Simulation summary

YCu₂Sb₂(170) surface in Cmcm, no. 63 was studied in r²SCAN, where its work function equals 4.27 eV.